First-principles data

HSE06 on r²SCAN geometries run on amorphous Ga-Zn-O with Ga:Zn = 1:2, hydroxyl's H at interstitial H (charge +1) (remark: such values missed their lab check, which had only other elements; a learned potential made the glass; most sites include a lasting rearrangement of the glass) finished: ⟨abs(C_Q)⟩ of ²H over 3 sites whose O is bonded to 2 Zn = 0.260 MHz, ⟨abs(C_Q)⟩ of ²H over 9 sites whose O is bonded to 3 Zn = 0.260 MHz
LAK on r²SCAN geometries run on amorphous In-Zn-O with In:Zn = 1:5, hydroxyl's H at an O vacancy holding two H (charge +2) (remark: such values missed their lab check, which had only other elements; a learned potential made the glass; some sites include a lasting rearrangement of the glass) finished: mean magnitude of the ²H quadrupolar coupling constant C_Q over 6 sites = 0.198 MHz, min. absolute ²H QCC (C_Q, 6 sites) = 0.134 MHz, ²H nuclear quadrupole coupling constant C_Q (absolute value, maximum over 6 sites) = 0.278 MHz, 1σ spread in the magnitude of C_Q(²H) across 6 sites = 0.056 MHz
LAK on r²SCAN geometries run on amorphous InGaZnO4 (cooled at 3 K/ps), H on metal at an O vacancy holding one H (charge +1) (remark: such values missed their lab check, which had only other elements; a learned potential made the glass; some sites include a lasting rearrangement of the glass) finished: mean magnitude of the ²H quadrupolar coupling constant C_Q over 24 sites = 0.059 MHz, min. absolute ²H QCC (C_Q, 24 sites) = 0.029 MHz, ²H nuclear quadrupole coupling constant C_Q (absolute value, maximum over 24 sites) = 0.103 MHz, 1σ spread in the magnitude of C_Q(²H) across 24 sites = 0.018 MHz
LAK on r²SCAN geometries run on amorphous 2:1:3 indium-gallium-zinc oxide, hydroxyl's H at interstitial H (charge -1; with two electrons trapped on metals) (remark: such values missed their lab check, which had only other elements; a learned potential made the glass; most sites may ionize in a larger cell; some sites aren't minima in HSE06; most sites include a lasting rearrangement of the glass; most sites are probably less stable than at charge +1) finished: ⟨abs(C_Q)⟩ of ²H over 4 sites whose O is bonded to 3 Zn = 0.202 MHz